{"compound": "TiNbRu2", "space_group": "P4/mmm", "system": "V substituting for Nb, 1 in 8", "method": "r2SCAN meta-GGA", "remark": "doubtful: the cells may differ in a second way, such as a distortion that only some of them made, so their differences needn't come from the stated change", "average distance from the impurity site to the 14 nearest atoms [angstrom]": 2.850}
{"compound": "rhombohedral AlCu2Pt2", "space_group": "R-3m, #166", "system": "Fe_Pt center, 1 in 14", "method": "r2SCAN meta-GGA", "ΔE_sub [eV]": -0.23}
{"compound": "trigonal V2MgO4", "space_group": "P3m1, #156", "system": "Ti_V center (site 6 of 6), 1 in 12", "method": "r2SCAN meta-GGA", "ΔE_sub [eV]": -1.68}
{"compound": "tetragonal Ga4CoIr3Y2", "space_group": "P-4m2, #115", "system": "V_Ga (q = 0) center (site 3 of 3), 30-atom cell, from the pure elements", "method": "HSE06 hybrid DFT", "remark": "doubtful: it includes the strain energy of another functional's geometry", "ΔE_f [eV]": 2.13}
{"compound": "A15 trichromium silicide", "method": "MACE-MPA-0 (machine-learned potential)", "formation energy per atom [eV/atom]": -0.33, "expt.": "formation enthalpy = -30 kcal/mol (298 K)"}
{"compound": "orthorhombic MoNbSe3Te", "space_group": "Pmn21, #31", "system": "nanosheet, 3 layers", "method": "rVV10", "cleavage energy [J/m2]": 0.51}
{"compound": "monoclinic PtMnSe4", "space_group": "C2/m, #12", "system": "nanosheet, 2 layers", "method": "r2SCAN meta-GGA", "remark": "not the ground state", "workfunction [eV]": 5.36}
{"compound": "monoclinic VScP2O8", "space_group": "C2/m, #12", "system": "Vac_O (q = 0) center (site 2 of 3), 36-atom cell, from the pure elements", "method": "DFT (PBEsol)", "ΔE_f [eV]": 4.35}
{"compound": "trigonal ZnCd5S2Te4", "space_group": "P3m1, #156", "system": "V_Te (q = 0) center (site 3 of 4), 48-atom cell", "method": "HSE06 hybrid DFT", "calculated maximum gap around the Fermi energy [eV]": 1.123, "calculated HOMO-LUMO energy gap ΔE_HL [eV]": 1.123}
{"compound": "rhombohedral silicon phosphide", "space_group": "R-3m, #166", "system": "nanosheet, 1 layer", "method": "HSE06+D3", "cleavage energy [J/m2]": 0.23}
{"compound": "orthorhombic ordered Si0.5Ge0.25Sn0.25", "space_group": "Fmm2, #42", "system": "(010) facet, 19.4 Å film, hydrogen-capped", "method": "r2SCAN meta-GGA", "ionization energy [eV]": 4.28}
{"compound": "LaScNi4", "space_group": "F-43m", "system": "neutral Ni vacancy, 24-atom cell, from the pure elements", "method": "DFT (PBEsol)", "ΔE_f [eV]": 1.78}
{"compound": "AlCu", "space_group": "P21/m", "system": "(010) surface, 11.9 Å film", "method": "HSE12", "workfunction [eV]": 4.65}
{"compound": "AlNb2C MAX phase", "system": "Fe_Nb center, 1 in 16", "method": "r2SCAN meta-GGA", "ΔE_sub [eV]": 2.08}
{"compound": "zincblende beryllium selenide", "system": "Bi_Be center, 1 in 27", "method": "DFT-LDA", "remark": "doubtful: it includes the strain energy of another functional's geometry", "ΔE_sub [eV]": 4.87}
{"compound": "tetragonal Sc3BC3", "space_group": "P4/mmm, #123", "method": "HSE03", "density of states within about 0.4 eV of the Fermi energy [states/eV per atom]": 0.189}
{"compound": "IrB3", "space_group": "P-6m2", "system": "(11-20) surface, 5.8 Å film", "method": "r2SCAN meta-GGA", "remark": "doubtful", "density of states within about 0.2 eV of the Fermi energy [states/eV per atom]": 0.354}
{"compound": "tetragonal Cu2MoTi5", "space_group": "I4/mmm, #139", "system": "(100) facet, 11.1 Å film", "method": "HSE06 hybrid DFT", "calculated E_gap [eV]": 0.00}
{"compound": "hexagonal RhScAs", "space_group": "P-62m, #189", "system": "(10-10) facet, 5.7 Å film", "method": "HSE06 hybrid DFT", "density of states within about 0.2 eV of the Fermi energy [states/eV per atom]": 0.383}
{"compound": "rhombohedral InSbSnS", "space_group": "R3m, #160", "system": "(11-20) facet, 4.8 Å film", "method": "r2SCAN+rVV10", "calculated direct band gap [eV]": 1.676}
{"compound": "tetragonal NiPt2Fe", "space_group": "I-4m2, #119", "system": "(100) facet, 5.6 Å film", "method": "AM05", "density of states within about 0.2 eV of the Fermi energy [states/eV per atom]": 1.254, "largest atomic spin magnetic moment [μ_B]": 3.216}
{"compound": "hexagonal Al3CuAu2Hf3", "space_group": "P-62m, #189", "system": "(10-10) facet, 17.5 Å film", "method": "r2SCAN+SOC", "remark": "doubtful: it includes the strain energy of another functional's geometry", "specific surface energy [J/m2]": 2.05}
{"compound": "monoclinic SnNbS2Se2", "space_group": "C2/m, #12", "method": "SCAN+rVV10", "density of states within about 0.2 eV of the Fermi energy [states/eV per atom]": 0.405}
{"compound": "tetragonal Y3Mg2", "space_group": "P4/mmm, #123", "system": "Y_Mg (q = 0) center (site 1 of 2), 40-atom cell, Y-rich", "method": "r2SCAN+SOC", "remark": "doubtful: it includes the strain energy of another functional's geometry", "ΔE_f [eV]": 0.64}